rev-vdW-DF2 predicts that outward migration of oxygen at Cu(111) (most weakly bound atom of a 5.9 atoms/nm² O adlayer (3 per cell), the rest remaining adsorbed, from its most stable site at a depth of 2.15–4.3 Å to its most stable subsurface site within 2.15 Å of the surface) (remark: not checked against measurements; metastable, as a structure with another adatom moved lies lower; a lower minimum on the inner side makes the barrier from there higher; the saddle leads to a state with another adatom moved) has an overall energy barrier without zero-point correction of 0.46 eV and a ZPE correction to the activation energy of 0.01 eV.

rev-vdW-DF2 predicts that indiffusion of atomic nitrogen at the cobalt/silicon-terminated CoSi(100) surface (1.3 N atoms/nm², from the lowest-energy site within 2.15 Å below the surface to the lowest-energy site at a depth of 2.15–4.3 Å) (remark: not checked against measurements; a lower route may have been missed) has an overall energy barrier without zero-point correction of 1.69 eV, a ZPE correction to the activation energy of -0.03 eV and a pre-exponential factor at 300 °C of 9.5e+12 s⁻¹.

r2SCAN+rVV10 on rescaled rev-vdW-DF2 geometries predicts that outward diffusion of H at the Al-terminated Al3Ti(110) surface (the most weakly bound atom of an adsorbed layer of 10.0 H atoms/nm² (7 per cell), with the others left on the surface, from its most stable site up to 2.15 Å deep to that on the surface) (remark: not checked against measurements) has an overall energy barrier without zero-point correction of 0.13 eV.

BEEF-vdW on rescaled rev-vdW-DF2 geometries gives indiffusion of atomic hydrogen at the silicon/titanium-terminated TiSi(210) surface (axes b < c < a, the most weakly bound atom of an adsorbed layer of 10.3 H atoms/nm² (10 per cell), with the others left on the surface, from its most stable site on the surface to that up to 2.15 Å deep) (remark: not checked against measurements; the saddle leads to a state with another adatom moved) an overall energy barrier without zero-point correction of 0.67 eV.

ωB97M-V//r2SCAN+rVV10 predicts that the ligand transfer F* + BBr3 → Br* + BFBr2, which hands Br to a top La atom (originally bonded to 9 F) on LaF₃(0001) surface (cell area 1.33 nm²) (remark: r2SCAN+rVV10 missed its lab check on barriers; a lower path may exist; a more strongly bound state lies off this path) has an effective activation energy E_a,eff (largest uphill climb from any state to a later one, desorption included) of 1.31 eV.

HSE06-D3(BJ)//r2SCAN+rVV10 predicts that the ligand transfer F* + Ga(CH3)3 → CH3* + GaF(CH3)2, which hands CH3 to a top Mg atom (originally bonded to 5 F) on MgF₂(110) surface (cell area 1.58 nm²) (remark: r2SCAN+rVV10 missed its lab check on barriers; a higher saddle may lie on the way; a lower path may exist; no saddle was found; the ligand ends on another atom) has an effective activation energy E_a,eff (largest uphill climb from any state to a later one, desorption included) of 2.62 eV.

rev-vdW-DF2//r2SCAN+rVV10 gives the etch step *Hf + *OH + HF(g) + NH3(g) → *Hf-F + H2O(g) + NH3(g) (HF turning OH into H2O, with NH3 as the proton's relay) on aminated monoclinic HfO₂ (001), bearing 3.8 bridging NH₂ per nm² and 3.8 bridging OH per nm² (cell area 1.06 nm²) (remark: not checked against measurements; a higher saddle may lie on the way; other bonds change too; the barrier may be largely the molecule's release from another site; the path doesn't form the gaseous product; the surface is metastable, as it has a lower form) an effective activation energy E_a,eff (largest uphill climb from any state to a later one, desorption included) of 1.33 eV.

RPBE on rescaled rev-vdW-DF2 geometries predicts that O migration toward the Ni/Si-terminated (010) face of NiSi from just beneath it (b < a < c, O adlayer at 5.2 nm⁻² (3/cell), most weakly held adatom, most stable subsurface site (≤ 2.15 Å) to most stable surface site, coadsorbed atoms left on the surface) (remark: not checked against measurements; a whole plane shifted sideways, so it may depend on the slab's size; metastable, as a structure with a displaced host atom lies lower; a lower route may have been missed) has an overall energy barrier without zero-point correction of 0.33 eV.